Computed values

| compound | space group | case | method | result |
|---|---|---|---|---|
| monoclinic InGaO2 | P21/m | - | DFT-r2SCAN | crystal density 6.41 g/cm^3; decomposition energy (negative if stable) 29 meV per atom; E_coh per atom 4.39 eV/atom; density of states at the Fermi level 0.09 per eV per atom |
| monoclinic V11Mn8Al5 | C2/m | - | DFT-r2SCAN | maximum atomic magnetic moment μ_max 3.02 Bohr magnetons; saturation magnetization 0.54 T; magnitude of the spin polarisation of the Fermi-level density of states 23 % |
| W2Tc2H3 | Pbam | - | DFT-r2SCAN | total magnetic moment per atom 0.0 μ_B/atom |
| cubic ZrSb | Fm-3m | - | r2SCAN+rVV10 | modulus of rigidity 46 GPa; Young's modulus of elasticity 120 GPa |
| cubic La3Rh3Sb4 | I-43d | (110)-oriented surface | DFT-r2SCAN | surface energy 0.8 J/m^2 |
| tetragonal BiScIrO6 | P42nm | - | r2SCAN+rVV10 | maximum atomic magnetic moment μ_max 0.51 Bohr magnetons; saturation magnetization 0.00 T; magnitude of the spin polarisation of the Fermi-level density of states 0.00 %; energy gain of the FM state over the most stable alternative spin configuration -9 meV per magnetic atom |
| Co6BeSi12 | Cm | - | r2SCAN+DMFT at 600 K with a fixed double counting, paramagnetic | energy gap from paramagnetic DMFT 0.0 eV; DMFT quasiparticle mass enhancement m*/m_b 1.10; DMFT Sommerfeld coefficient per mole of formula units 11.0 mJ/(mol K²); largest equal-time local moment ⟨m_z²⟩^(1/2) from dynamical mean-field theory (DMFT) 1.26 Bohr magnetons; maximum persistent local magnetic moment along one axis in the paramagnetic state (DMFT) 0.03 Bohr magnetons |
| orthorhombic SrMn2P2 | Pnma | - | DFT-HSE06 | calculated E_g^dir 1.88 eV |
| Bi3TaO8 | P-1 | (01-1) surface | DFT-r2SCAN | surface energy 0.7 J/m^2 |
| InHf3N5 | C2/m | - | DFT-r2SCAN | calculated E_g^dir 1.16 eV |
| monoclinic Cs2K2LiInSn3 | Cc | - | DFT-r2SCAN | crystal density 3.71 g/cm^3; decomposition energy (negative if stable) 10 meV per atom; E_coh per atom 2.22 eV/atom |
| trigonal Sb2SiTe5 | P-3 | - | r2SCAN+rVV10 | volume 32 Å³ per atom |
| monoclinic AlRuVO5 | P21/c | - | r2SCAN+U | volume 10 Å³ per atom |
| monoclinic InRhVO6 | Pc | - | DFT-r2SCAN | heat of formation -1.8 eV/atom |
| cubic Fr2AgInF6 | Fm-3m | - | r2SCANh | volume 19 Å³ per atom |
| trigonal BeAlAsTe | P3m1 | - | AFQMC on cohesion (with the RPA's size correction) | E_coh (AFQMC) 3.66 eV/atom; relative correlation contribution to the cohesive energy 38 % |